Compound; Method; Remark; Result
amorphous Ta34Al30Mg19Si17 oxide; DFT-HSE06; a learned potential made the glass; calculated gap with tail states 5.06 eV
amorphous Zr₀.₅₈Hf₀.₂₇La₀.₁₅O₁.₂₁₆N₀.₄₇₃; DFT-r2SCAN; a learned potential made the glass; static dielectric constant 26.6
amorphous Fe₃₂Co₂₆Zr₁₂B₃₀; DFT-r2SCAN; a learned potential made the glass; "density 7.314 g/cm³; mean coordination 11.7; mean bond length 2.470 Å; formation energy -0.135 eV/atom"
amorphous Ge₅As₂₃Se₇₂; r2SCAN+rVV10; a learned potential made the glass; "density 4.330 g/cm³; Young's modulus 14.5 GPa; mean coordination 2.33; mean bond length 2.403 Å; formation energy -0.0343 eV/atom"
amorphous Ge22Si14Te64; r2SCAN+rVV10; a learned potential made the glass; "density 4.924 g/cm³; Young's modulus 19.3 GPa; mean coordination 2.69; mean bond length 2.601 Å; formation energy 0.0367 eV/atom"
amorphous Ge₃₇As₂₈Sb₅Se₃₀; r2SCAN with HSE06's shift; a learned potential made the glass; refractive index at 1550 nm 4.134
amorphous 48.2BaO·20.5B₂O₃·31.3SiO₂; r2SCAN with HSE06's shift; a learned potential made the glass; "calculated Tauc gap 6.13 eV; refractive index at 633 nm 1.653"
amorphous (Y₂O₃)₀.₆₁₃(ZrO₂)₀.₂₇₄(SiO₂)₀.₁₁₃; DFT-r2SCAN; a learned potential made the glass; static dielectric constant 18.4
amorphous Sn47Ga22In22W9 oxide; r2SCAN+rVV10; a learned potential made the glass; "density 6.498 g/cm³; Young's modulus 116 GPa; mean coordination of the cations 5.55; mean bond length 2.038 Å; formation energy -1.87 eV/atom"
amorphous 57.8ZrO₂·15.6Al₂O₃·19.7SiO₂·6.9HfO₂; DFT-r2SCAN; a learned potential made the glass; static dielectric constant 15.1
amorphous (HfO₂)₀.₇(TiO₂)₀.₃; r2SCAN with HSE06's shift; a learned potential made the glass; "calculated Tauc gap 4.34 eV; refractive index at 633 nm 2.150"
amorphous (SiO₂)₀.₉₀₁(Al₂O₃)₀.₀₅₅(La₂O₃)₀.₀₄₄; r2SCAN+rVV10; a learned potential made the glass; "density 2.656 g/cm³; Young's modulus 68.5 GPa; mean coordination of the cations 4.16; mean bond length 1.740 Å; formation energy -3.05 eV/atom"
amorphous Ge₁₈Te₈₂; r2SCAN+rVV10; a learned potential made the glass; "density 5.471 g/cm³; Young's modulus 20.3 GPa; mean coordination 2.52; mean bond length 2.732 Å; formation energy 0.0839 eV/atom"
amorphous 51HfO₂·40BaO·9TiO₂; r2SCAN with HSE06's shift; a learned potential made the glass; "calculated Tauc gap 4.88 eV; refractive index at 633 nm 1.942"
amorphous Si60Al24La16 oxynitride with 53% N; r2SCAN with HSE06's shift; a learned potential made the glass; refractive index at 633 nm 1.930
amorphous As₃₂Te₁₀Se₅₈; r2SCAN with HSE06's shift; "a learned potential made the glass; this method failed a lab check: Tauc gap, between like materials"; calculated Tauc gap 1.24 eV
amorphous Ge₃₄Si₃₀Te₃₆; r2SCAN with HSE06's shift; "a learned potential made the glass; this method failed a lab check: Tauc gap, between like materials"; calculated Tauc gap 0.634 eV
amorphous Ge₁₁.₅As₂₄Se₆₄.₅; r2SCAN+D3; a learned potential made the glass; calculated gap without tail states 1.69 eV
amorphous Zn69Mg25Sn6 oxide; r2SCAN+rVV10; a learned potential made the glass; "density 5.043 g/cm³; Young's modulus 106 GPa; mean coordination of the cations 4.30; mean bond length 1.992 Å; formation energy -1.87 eV/atom"
amorphous (Y₂O₃)₀.₈₁₈(SiO₂)₀.₁₈₂; r2SCAN with HSE06's shift; a learned potential made the glass; "calculated Tauc gap 5.48 eV; refractive index at 633 nm 1.949"
amorphous Si₃₁Te₆₀Se₉; DFT-r2SCAN; a learned potential made the glass; static dielectric constant 9.42
amorphous Ge₄₈Sb₁₇Se₂₇S₈; r2SCAN with HSE06's shift; "a learned potential made the glass; this method failed a lab check: Tauc gap, between like materials"; calculated Tauc gap 0.452 eV
amorphous Ge₁₁.₅As₂₄Sb₁₀Te₅₄.₅; r2SCAN+D3; a learned potential made the glass; formation energy 0.0653 eV/atom
amorphous 52Ta₂O₅·48Ga₂O₃; r2SCAN+rVV10; a learned potential made the glass; "density 6.524 g/cm³; Young's modulus 90.5 GPa; mean coordination of the cations 5.07; mean bond length 1.927 Å; formation energy -2.60 eV/atom"
amorphous (SnO₂)₀.₅₄₈(ZnO)₀.₃₇₆(In₂O₃)₀.₀₇₅; DFT-r2SCAN; a learned potential made the glass; static dielectric constant 14.8
amorphous Ge11Ga6Te66Se17; r2SCAN with HSE06's shift; "a learned potential made the glass; this method failed a lab check: Tauc gap, between like materials"; calculated Tauc gap 0.745 eV
amorphous Si₅₀Te₅₀ (at.%); r2SCAN with HSE06's shift; a learned potential made the glass; refractive index at 1550 nm 3.179
amorphous 76.5SiO₂·16.7B₂O₃·6.8Li₂O; r2SCAN+rVV10; a learned potential made the glass; "density 2.215 g/cm³; Young's modulus 55.7 GPa; mean coordination of the cations 3.71; mean bond length 1.605 Å; formation energy -2.82 eV/atom"
amorphous Si36P25Zn23Al16 oxide; r2SCAN with HSE06's shift; a learned potential made the glass; "calculated Tauc gap 5.10 eV; refractive index at 633 nm 1.540"
amorphous SiO₁.₀₈₅N₀.₆₁; DFT-HSE06; a learned potential made the glass; calculated gap with tail states 4.22 eV
amorphous As₃₁Te₅₀Se₁₉; r2SCAN+rVV10; a learned potential made the glass; "density 5.207 g/cm³; Young's modulus 18.3 GPa; mean coordination 2.41; mean bond length 2.623 Å; formation energy 0.0766 eV/atom"
amorphous Ge₂₅Sb₂₄Te₂₃Se₂₈; DFT-r2SCAN; a learned potential made the glass; static dielectric constant 30.4